According to transition-state theory on r2SCAN+rVV10, the reaction Hf(NMe2)4 → C8H23HfN4* + H* (by C-H scission; Hf(NMe2)4 = tetrakis(dimethylamido)hafnium) at a full inhibitor layer of methanethiol (bound by MeSH → CH3S* + ½ H2; 6.1 per nm²) on bare Cu(111) (1.48 nm² cell, gas at 10 Pa) (remark: not checked against measurements; an unconfirmed saddle; the inhibitors move aside, over an unknown barrier; with estimated vibrations) has a Arrhenius activation energy of the reaction from the adsorbed state (250 °C) of 1.91 eV, a log10 of the prefactor of the reaction from the adsorbed state in s⁻¹ (250 °C) of 9.9, a log10 of the rate constant of the reaction from the adsorbed state in s⁻¹ (250 °C) of -8.5 and a log10 of the reaction probability per collision (250 °C) of -22.3. At the transition-state theory on r2SCAN+rVV10 level, the reaction O-H* + SiMe2(NMe2)2 → O-SiMe2(NMe2)* + HNMe2 (SiMe2(NMe2)2 = bis(dimethylamino)dimethylsilane) on OH- and NH-terminated β-Si₃N₄(0001) (6.0 OH/nm², 6.0 NH/nm²) (lateral cell area 1.50 nm², under 10 Pa of gas) (remark: this method missed its lab check on sticking probabilities; a lower path may exist; the slab has a lower form) shows a Arrhenius activation energy of the reaction from the adsorbed state (250 °C) of 0.86 eV, a log10 of the prefactor of the reaction from the adsorbed state in s⁻¹ (250 °C) of 11.5, a log10 of the rate constant of the reaction from the adsorbed state in s⁻¹ (250 °C) of 3.2, a log10 of the reverse rate constant in s⁻¹ (250 °C) of -6.2 and a log10 of the reaction probability per collision (250 °C) of -6.3. According to transition-state theory on ωB97M-V//r2SCAN+rVV10, the reaction O-H* + HfCl4 → O-HfCl3* + HCl at a full inhibitor layer of butylphosphonic acid (bound by BuPO3H2 + OH* → PC4H10O3* + H2O; 3.3 per nm²), less one molecule per cell, on amorphous HfO₂ film surface with an areal OH density of 6.7/nm² (lateral cell area 1.19 nm², under 10 Pa of gas) (remark: not checked against measurements; an unconfirmed saddle; one patch of a glass that a learned potential made; with estimated vibrations) has a Arrhenius activation energy of the reaction from the adsorbed state (250 °C) of 0.19 eV, a log10 of the rate constant of the reaction from the adsorbed state in s⁻¹ (250 °C) of 11.3 and a log10 of the reaction probability per collision (250 °C) of 0.0. According to transition-state theory on optB88-vdW//r2SCAN+rVV10, the reaction Ru(EtCp)2 → C14H17Ru* + H* (by C-H scission, on the surface's metal atoms; Ru(EtCp)2 = bis(ethylcyclopentadienyl)ruthenium) at a full inhibitor layer of dichlorodimethylsilane (bound by SiMe2Cl2 → SiC2H6Cl* + Cl*; 1.7 per nm²), less one molecule per cell, on TiN (100), bare (lateral cell area 1.78 nm², under 10 Pa of gas) (remark: not checked against measurements; from a constrained structure, not a true saddle; its electronic state is in doubt; other bonds change too; with estimated vibrations) has a Arrhenius activation energy of the reaction from the adsorbed state (250 °C) of 1.01 eV, a log10 of the rate constant of the reaction from the adsorbed state in s⁻¹ (250 °C) of 3.8 and a log10 of the reaction probability per collision (250 °C) of -1.2. According to transition-state theory on optB88-vdW//r2SCAN+rVV10, the reaction Hf(NMe2)4 → C8H23HfN4* + H* (by C-H scission; Hf(NMe2)4 = tetrakis(dimethylamido)hafnium) at a full inhibitor layer of methoxytrimethylsilane (bound by SiMe3(OMe) → SiC4H11O* + ½ H2; 2.5 per nm²) on clean ruthenium (0001) surface (lateral cell area 1.57 nm², under 10 Pa of gas) (remark: not checked against measurements; with estimated vibrations) has a Arrhenius activation energy of the reaction from the adsorbed state (250 °C) of 0.81 eV, a log10 of the rate constant of the reaction from the adsorbed state in s⁻¹ (250 °C) of 0.8, a log10 of the reverse rate constant in s⁻¹ (250 °C) of 9.0 and a log10 of the reaction probability per collision (250 °C) of -10.8. According to transition-state theory on rev-vdW-DF2//r2SCAN+rVV10, the reaction Mo(CO)6 → Mo(CO)5* + CO on amorphous TiO₂ film surface with an areal OH density of 4.1/nm² (lateral cell area 1.46 nm², under 10 Pa of gas) (remark: this method missed its lab check on sticking probabilities; one patch of a glass that a learned potential made) has a Arrhenius activation energy of the reaction from the adsorbed state (250 °C) of 1.28 eV, a log10 of the rate constant of the reaction from the adsorbed state in s⁻¹ (250 °C) of 0.4, a log10 of the reverse rate constant in s⁻¹ (250 °C) of 7.0 and a log10 of the reaction probability per collision (250 °C) of -12.4. According to transition-state theory on optB88-vdW//r2SCAN+rVV10, the reaction [CH3O3S]* + MoCl5 → Cl* + [CH3O3S]MoCl4 at a full inhibitor layer of methanesulfonic acid (bound by MeSO3H + OH* → CH3SO3* + H2O; 3.4 per nm²) on amorphous SiO₂ film surface with an areal OH density of 4.1/nm² (lateral cell area 1.45 nm², under 10 Pa of gas) (remark: not checked against measurements; a structure isn't fully relaxed; from a constrained structure, not a true saddle; one patch of a glass that a learned potential made; the slab has a lower form; with estimated vibrations) has a Arrhenius activation energy of the reaction from the adsorbed state (400 °C) of 1.14 eV, a log10 of the rate constant of the reaction from the adsorbed state in s⁻¹ (400 °C) of 4.7, a log10 of the reverse rate constant in s⁻¹ (400 °C) of 6.3 and a log10 of the reaction probability per collision (400 °C) of -7.2. At the transition-state theory on rev-vdW-DF2//r2SCAN+rVV10 level, the reaction O-H* + HfCl4 → O-HfCl3* + HCl at a full inhibitor layer of butanethiol (bound by BuSH + OH* → C4H9S* + H2O; 3.0 per nm²), less one molecule per cell, on hydroxylated monoclinic ZrO2(-111), with 4.5 bridging OH per nm² (1.33 nm² cell, gas at 10 Pa) (remark: not checked against measurements; from a constrained structure, not a true saddle; the products lie above the transition state; with estimated vibrations) shows a Arrhenius activation energy of the reaction from the adsorbed state (250 °C) of 0.75 eV, a log10 of the rate constant of the reaction from the adsorbed state in s⁻¹ (250 °C) of 5.8 and a log10 of the reaction probability per collision (250 °C) of 0.0. At the transition-state theory on r2SCAN+rVV10 level, the reaction HfCp2Me2 → Hf(C5H5)2Me* + Me* (HfCp2Me2 = bis(cyclopentadienyl)dimethylhafnium) at a full inhibitor layer of 3-hexyne (bound by hexyne → C6H9* + ½ H2; 3.4 per nm²) on clean tungsten (110) surface (lateral cell area 1.48 nm², under 10 Pa of gas) (remark: not checked against measurements; with estimated vibrations) shows a Arrhenius activation energy of the reaction from the adsorbed state (250 °C) of 2.94 eV, a log10 of the prefactor of the reaction from the adsorbed state in s⁻¹ (250 °C) of 10.0, a log10 of the rate constant of the reaction from the adsorbed state in s⁻¹ (250 °C) of -18.3 and a log10 of the reaction probability per collision (250 °C) of -31.1. According to transition-state theory on HSE06-D3(BJ)//r2SCAN+rVV10, the reaction O-H* + Ru(cymene)(chd) → O-Ru(chd)(cymene·H)* (Ru(cymene)(chd) = (1,3-cyclohexadiene)(p-cymene)ruthenium) on a-WO₃ with 4.1 OH/nm² (W native oxide model) (lateral cell area 1.46 nm², under 10 Pa of gas) (remark: r2SCAN+rVV10 missed its lab check on sticking probabilities; a lower path may exist; an electron probably moves on adsorption; its electronic state is in doubt; one patch of a glass that a learned potential made; the adsorbed molecule is an ion) has a Arrhenius activation energy of the reaction from the adsorbed state (250 °C) of 1.89 eV, a log10 of the rate constant of the reaction from the adsorbed state in s⁻¹ (250 °C) of -4.7 and a log10 of the forward rate per site in s⁻¹, ignoring the reverse reaction (250 °C) of -8.5. At the transition-state theory on optB88-vdW//r2SCAN+rVV10 level, the reaction [C6H13S]* + MoO2Cl2 → Cl* + [C6H13S]MoO2Cl at a full inhibitor layer of hexanethiol (bound by HexSH + OH* → C6H13S* + H2O; 4.5 per nm²) on amorphous Al2O3 with 7.2 OH per nm² (1.11 nm² cell, gas at 10 Pa) (remark: not checked against measurements; from a constrained structure, not a true saddle; one patch of a glass that a learned potential made; the slab has a lower form; with estimated vibrations) shows a Arrhenius activation energy of the reaction from the adsorbed state (400 °C) of 0.35 eV, a log10 of the rate constant of the reaction from the adsorbed state in s⁻¹ (400 °C) of 10.6, a log10 of the reverse rate constant in s⁻¹ (400 °C) of 11.3 and a log10 of the reaction probability per collision (400 °C) of -4.0. At the transition-state theory on ωB97M-V//r2SCAN+rVV10 level, the reaction Si-H* + SiMe3(NMe2) → Si-SiMe3* + HNMe2 (SiMe3(NMe2) = (dimethylamino)trimethylsilane) on Si(110) covered by a monolayer of hydrogen (one atom bound to each uppermost Si) (lateral cell area 1.25 nm², under 10 Pa of gas) (remark: r2SCAN+rVV10 missed its lab check on sticking probabilities; a higher saddle may lie on the way; the saddle covers only part of the step) shows a Arrhenius activation energy of the reaction from the adsorbed state (250 °C) of 1.92 eV, a log10 of the rate constant of the reaction from the adsorbed state in s⁻¹ (250 °C) of -8.4, a log10 of the reverse rate constant in s⁻¹ (250 °C) of -2.3 and a log10 of the reaction probability per collision (250 °C) of -21.1. According to transition-state theory on rev-vdW-DF2//r2SCAN+rVV10, the reaction O-H* + Ru(EtCp)(dmpd) → O-Ru(EtCp)* + Hdmpd (Ru(EtCp)(dmpd) = (2,4-dimethylpentadienyl)(ethylcyclopentadienyl)ruthenium) on Cu₂O(100) model of the Cu native oxide, with 5.6 bridging OH sites per nm² (lateral cell area 1.43 nm², under 10 Pa of gas) (remark: this method missed its lab check on sticking probabilities; crowded by its periodic images; the saddle may be that of another motion) has a Arrhenius activation energy of the reaction from the adsorbed state (250 °C) of 1.21 eV and a log10 of the rate constant of the reaction from the adsorbed state in s⁻¹ (250 °C) of 0.5. According to transition-state theory on optB88-vdW//r2SCAN+rVV10, the reaction Mo(NtBu)2(NMe2)2 → Mo(NtBu)2(NMe2)* + NMe2* (Mo(NtBu)2(NMe2)2 = bis(tert-butylimido)bis(dimethylamido)molybdenum) at a full inhibitor layer of butanethiol (bound by BuSH → C4H9S* + ½ H2; 5.9 per nm²), less one molecule per cell, on clean molybdenum (110) surface (lateral cell area 1.54 nm², under 10 Pa of gas) (remark: not checked against measurements; a structure isn't fully relaxed; a surface atom is drawn up, over an unknown barrier; from a constrained structure, not a true saddle; its electronic state is in doubt; with estimated vibrations) has a Arrhenius activation energy of the reaction from the adsorbed state (250 °C) of 5.99 eV, a log10 of the rate constant of the reaction from the adsorbed state in s⁻¹ (250 °C) of -49.2 and a log10 of the reaction probability per collision (250 °C) of -60.1.